trigonal intermetallic Mg₃Ag₂Zn₂Ga₄ [P3̄m1, No. 164] by r²SCAN -> 450 nm reflectance 69 %, 550 nm reflectance 70 %, 633 nm reflectance 65 %, 650 nm reflectance 65 %
orthorhombic Gd₂UN₄ (gadolinium uranium nitride) [Pbam, No. 55] by r²SCAN -> average electron effective mass 3.30 m₀
cubic BaW₄O₁₂ (barium tungsten oxide) [Im3̄m, No. 229] by r²SCAN+U -> imaginary part of the dielectric constant due to interband transitions at 3 eV 0.04, imaginary part of the dielectric constant due to interband transitions at 5 eV 6.2
tetragonal intermetallic MgPd₂Pt₅ [I4/mmm, No. 139] by r²SCAN -> spectral width of the hyperbolic regime 0.00 eV, mean ε2 over 800–2500 nm (interband only, no Drude term) 68
monoclinic Cs₂Sr₂PuO₆ (cesium strontium plutonium oxide) [C2/m, No. 12] by r²SCAN -> b-axis hole effective mass 17 m₀, hole effective mass at 9 degrees from the direction perpendicular to the ab plane 35 m₀, mh at 9° to [100] 39 m₀
triclinic AgAlSi₃O₈ [P1̄, No. 2] by r²SCAN -> number of 2p electrons per oxygen atom in filled states 5.2, occupied O 2p band center relative to the valence band maximum -3.85 eV
orthorhombic Cs₂HgBr (cesium mercury bromide) [Cmcm, No. 63] by r²SCAN+rVV10 -> unscreened plasma energy of the conduction electrons 2.26 eV, lowest bare plasma energy over all polarisations 0.41 eV, energy of the lowest plasmon mode 1.97 eV, above-plasmon transparency window width 1.07 eV, solar absorptance of an opaque sample 73 %, fraction of daylight transmitted by a 10-nm-thick film 83 %
Ag2AuZn7 [Cm] by r²SCAN -> real part of the dielectric constant at a wavelength of 633 nm -16, Im(ε) at 633 nm 21
tetragonal intermetallic Sc₆CoRu [I4/mmm, No. 139] by r²SCAN -> bulk modulus 74 GPa
anti-post-perovskite V₃PN by r²SCAN -> vanadium 3d density of states at the Fermi energy per eV per vanadium atom 0.94, phosphorus 3p density of states at the Fermi energy per eV per phosphorus atom 0.11, nitrogen 2p density of states at the Fermi energy per eV per nitrogen atom 0.072
monoclinic TaVO₄ (tantalum vanadium oxide) [C2/m, No. 12] by r²SCAN+U -> shear modulus 66.5 GPa, Young's modulus E 178 GPa, transverse contraction ratio 0.34, theoretical density 6.40 g/cc, inverse volume compressibility 187 GPa, universal elastic anisotropy index 0.90
trigonal SrZnBiH (strontium zinc bismuth hydride) [P3m1, No. 156] by r²SCAN shifted to the HSE06 gap + SOC -> ordinary refractive index at 589 nm 4.06, RI at 589 nm (along c) 3.44